Calculated properties

Ba3ZrTi2O9 (Amm2), H substituting for O (next to 1 Ti), 1 in 18
functional: DFT-r2SCAN
substitution energy: 4.8 eV

In2Se6Zn3 (R3), In-site Zr (ZrIn) (site 2 of 2), 1 of 6 replaced
functional: DFT (LDA)
remark: doubtful: it includes the strain energy of another functional's geometry
substitution energy: -0.5 eV

BaCd2 (Imma), Ba-site Rb (RbBa), 1 of 8 replaced
functional: vdW-DF-cx
remark: doubtful: it includes the strain energy of another functional's geometry
substitution energy: 1.1 eV

tetradymite-type Bi2Se2Te, Bi-site Cd (CdBi), 1 of 14 replaced
functional: DFT (LDA)
remark: doubtful: it includes the strain energy of another functional's geometry
substitution energy: 0.4 eV